{"compound": "Nb1 Si2 Ti1", "space_group": "P4/mmm, No. 123", "method": "DFT (PBE)", "ρ0λ averaged over transport directions [10⁻¹⁶ Ω m²]": 12.60, "basal-plane resistivity scaling figure of merit (ρ0λ) [10⁻¹⁶ Ω m²]": 12.76, "ρλ along the c-axis [10⁻¹⁶ Ω m²]": 12.30, "ν (Hill average)": 0.353}
{"compound": "Co1 Mo1 Ni1", "space_group": "P3m1, No. 156", "method": "DFT (PBEsol)", "ρ0λ averaged over transport directions [10⁻¹⁶ Ω m²]": 6.826, "basal-plane resistivity scaling figure of merit (ρ0λ) [10⁻¹⁶ Ω m²]": 5.391, "ρλ along the c-axis [10⁻¹⁶ Ω m²]": 14.60}
{"compound": "Ca1 Pb3", "space_group": "Pm-3m, No. 221", "system": "on the lattice of LaPb3", "method": "DFT (PBEsol)", "ρ0λ averaged over transport directions [10⁻¹⁶ Ω m²]": 21.27, "ν (Hill average)": 0.310, "polycrystalline P-wave velocity [km s⁻¹]": 2.646, "transverse elastic wave velocity in the polycrystal [km s⁻¹]": 1.388, "Debye temperature from elastic constants [K]": 150.3}
{"compound": "Co2Al3", "space_group": "R-3m", "method": "DFT (PBEsol)", "ρ0λ averaged over transport directions [10⁻¹⁶ Ω m²]": 8.238, "basal-plane resistivity scaling figure of merit (ρ0λ) [10⁻¹⁶ Ω m²]": 9.212, "ρλ along the c-axis [10⁻¹⁶ Ω m²]": 6.800}
{"compound": "Co2 Cu1 Ta1", "space_group": "P4/mmm, No. 123", "system": "on the lattice of TiTaCo2", "method": "DFT (PBE)", "ρ0λ averaged over transport directions [10⁻¹⁶ Ω m²]": 7.955, "basal-plane resistivity scaling figure of merit (ρ0λ) [10⁻¹⁶ Ω m²]": 8.308, "ρλ along the c-axis [10⁻¹⁶ Ω m²]": 7.332}
{"compound": "Ru2 Ta1 Ti1", "space_group": "P4/mmm, No. 123", "method": "DFT (PBE)", "ρ0λ averaged over transport directions [10⁻¹⁶ Ω m²]": 9.888, "basal-plane resistivity scaling figure of merit (ρ0λ) [10⁻¹⁶ Ω m²]": 10.90, "ρλ along the c-axis [10⁻¹⁶ Ω m²]": 8.344, "ν (Hill average)": 0.354, "polycrystalline P-wave velocity [km s⁻¹]": 5.311, "transverse elastic wave velocity in the polycrystal [km s⁻¹]": 2.526}
{"compound": "Nb1 W3", "space_group": "Pm-3m, No. 221", "system": "on the lattice of NbZn3", "method": "DFT (PBEsol)", "ρ0λ averaged over transport directions [10⁻¹⁶ Ω m²]": 4.041}
{"compound": "Co1 Cu1", "space_group": "Pmmn, No. 59", "method": "DFT (PBEsol)", "ρ0λ averaged over transport directions [10⁻¹⁶ Ω m²]": 7.045, "ν (Hill average)": 0.319, "polycrystalline P-wave velocity [km s⁻¹]": 5.646, "transverse elastic wave velocity in the polycrystal [km s⁻¹]": 2.911, "Debye temperature from elastic constants [K]": 438.5}
{"compound": "Au4 Cr1", "space_group": "I4/m, No. 87", "system": "on the lattice of TiAu4", "method": "DFT (PBE)", "ρ0λ averaged over transport directions [10⁻¹⁶ Ω m²]": 11.03, "basal-plane resistivity scaling figure of merit (ρ0λ) [10⁻¹⁶ Ω m²]": 10.88, "ρλ along the c-axis [10⁻¹⁶ Ω m²]": 11.34}
{"compound": "PdFe2Co", "space_group": "P-6m2", "method": "DFT (PBE)", "ρ0λ averaged over transport directions [10⁻¹⁶ Ω m²]": 7.590, "basal-plane resistivity scaling figure of merit (ρ0λ) [10⁻¹⁶ Ω m²]": 6.176, "ρλ along the c-axis [10⁻¹⁶ Ω m²]": 14.00}
{"compound": "TiCuAl2", "space_group": "P4/mmm", "method": "DFT (PBEsol)", "ρ0λ averaged over transport directions [10⁻¹⁶ Ω m²]": 13.08, "basal-plane resistivity scaling figure of merit (ρ0λ) [10⁻¹⁶ Ω m²]": 15.80, "ρλ along the c-axis [10⁻¹⁶ Ω m²]": 9.736, "ν (Hill average)": 0.235, "polycrystalline P-wave velocity [km s⁻¹]": 6.968, "transverse elastic wave velocity in the polycrystal [km s⁻¹]": 4.102}
{"compound": "WSiC2", "space_group": "P-4m2", "method": "DFT (PBEsol)", "ρ0λ averaged over transport directions [10⁻¹⁶ Ω m²]": 7.448, "basal-plane resistivity scaling figure of merit (ρ0λ) [10⁻¹⁶ Ω m²]": 7.032, "ρλ along the c-axis [10⁻¹⁶ Ω m²]": 8.446, "ν (Hill average)": 0.358, "polycrystalline P-wave velocity [km s⁻¹]": 6.153, "transverse elastic wave velocity in the polycrystal [km s⁻¹]": 2.894}
{"compound": "Co2NiAl", "space_group": "P-6m2", "method": "DFT (PBE)", "ρ0λ averaged over transport directions [10⁻¹⁶ Ω m²]": 9.796, "basal-plane resistivity scaling figure of merit (ρ0λ) [10⁻¹⁶ Ω m²]": 8.445, "ρλ along the c-axis [10⁻¹⁶ Ω m²]": 14.41}
{"compound": "Ag1 Al3 Co1", "space_group": "R3m, No. 160", "method": "DFT (PBE)", "ρ0λ averaged over transport directions [10⁻¹⁶ Ω m²]": 9.805, "basal-plane resistivity scaling figure of merit (ρ0λ) [10⁻¹⁶ Ω m²]": 9.987, "ρλ along the c-axis [10⁻¹⁶ Ω m²]": 9.459}
{"compound": "C2 Ti1 Zr1", "space_group": "P4/mmm, No. 123", "method": "DFT (PBE)", "ρ0λ averaged over transport directions [10⁻¹⁶ Ω m²]": 26.52, "basal-plane resistivity scaling figure of merit (ρ0λ) [10⁻¹⁶ Ω m²]": 27.10, "ρλ along the c-axis [10⁻¹⁶ Ω m²]": 25.42, "ν (Hill average)": 0.208, "polycrystalline P-wave velocity [km s⁻¹]": 8.817, "transverse elastic wave velocity in the polycrystal [km s⁻¹]": 5.353}
{"compound": "C2 Nb1 Ti1", "space_group": "P4/mmm, No. 123", "method": "DFT (PBE)", "ρ0λ averaged over transport directions [10⁻¹⁶ Ω m²]": 9.642, "basal-plane resistivity scaling figure of merit (ρ0λ) [10⁻¹⁶ Ω m²]": 9.770, "ρλ along the c-axis [10⁻¹⁶ Ω m²]": 9.393, "ν (Hill average)": 0.200, "polycrystalline P-wave velocity [km s⁻¹]": 9.348, "transverse elastic wave velocity in the polycrystal [km s⁻¹]": 5.725}
{"compound": "Al2 Co1 Cu1", "space_group": "P4/mmm, No. 123", "method": "DFT (PBEsol)", "ρ0λ averaged over transport directions [10⁻¹⁶ Ω m²]": 8.932, "basal-plane resistivity scaling figure of merit (ρ0λ) [10⁻¹⁶ Ω m²]": 7.797, "ρλ along the c-axis [10⁻¹⁶ Ω m²]": 12.60, "ν (Hill average)": 0.307, "polycrystalline P-wave velocity [km s⁻¹]": 6.511, "transverse elastic wave velocity in the polycrystal [km s⁻¹]": 3.434}
{"compound": "Co1 Cu2 Ni1", "space_group": "P4mm, No. 99", "method": "DFT (PBEsol)", "ρ0λ averaged over transport directions [10⁻¹⁶ Ω m²]": 8.347, "basal-plane resistivity scaling figure of merit (ρ0λ) [10⁻¹⁶ Ω m²]": 7.463, "ρλ along the c-axis [10⁻¹⁶ Ω m²]": 10.94}
{"compound": "C2 Si1 Zr1", "space_group": "P4/mmm, No. 123", "method": "DFT (PBEsol)", "ρ0λ averaged over transport directions [10⁻¹⁶ Ω m²]": 14.05, "basal-plane resistivity scaling figure of merit (ρ0λ) [10⁻¹⁶ Ω m²]": 16.44, "ρλ along the c-axis [10⁻¹⁶ Ω m²]": 10.88, "ν (Hill average)": 0.232, "polycrystalline P-wave velocity [km s⁻¹]": 8.470, "transverse elastic wave velocity in the polycrystal [km s⁻¹]": 5.004}
{"compound": "Al1 Co1 Cu1 Pt1", "space_group": "P4mm, No. 99", "method": "DFT (PBE)", "ρ0λ averaged over transport directions [10⁻¹⁶ Ω m²]": 10.98, "basal-plane resistivity scaling figure of merit (ρ0λ) [10⁻¹⁶ Ω m²]": 8.955, "ρλ along the c-axis [10⁻¹⁶ Ω m²]": 20.03}
{"compound": "Co3B", "space_group": "P-3m1", "method": "DFT (PBE)", "ρ0λ averaged over transport directions [10⁻¹⁶ Ω m²]": 6.094, "basal-plane resistivity scaling figure of merit (ρ0λ) [10⁻¹⁶ Ω m²]": 5.652, "ρλ along the c-axis [10⁻¹⁶ Ω m²]": 7.226}
{"compound": "Ni1 Pd1", "space_group": "P4/nmm, No. 129", "method": "DFT (PBE)", "ρ0λ averaged over transport directions [10⁻¹⁶ Ω m²]": 7.263, "basal-plane resistivity scaling figure of merit (ρ0λ) [10⁻¹⁶ Ω m²]": 6.416, "ρλ along the c-axis [10⁻¹⁶ Ω m²]": 9.867}
{"compound": "Co1 Ru2", "space_group": "P63/mmc, No. 194", "method": "DFT (PBEsol)", "ρ0λ averaged over transport directions [10⁻¹⁶ Ω m²]": 5.313, "basal-plane resistivity scaling figure of merit (ρ0λ) [10⁻¹⁶ Ω m²]": 5.304, "ρλ along the c-axis [10⁻¹⁶ Ω m²]": 5.331}
{"compound": "AgSn3", "space_group": "P-6m2", "method": "DFT (PBE)", "ρ0λ averaged over transport directions [10⁻¹⁶ Ω m²]": 10.01, "basal-plane resistivity scaling figure of merit (ρ0λ) [10⁻¹⁶ Ω m²]": 8.935, "ρλ along the c-axis [10⁻¹⁶ Ω m²]": 13.19, "ν (Hill average)": 0.418, "polycrystalline P-wave velocity [km s⁻¹]": 2.867, "transverse elastic wave velocity in the polycrystal [km s⁻¹]": 1.077}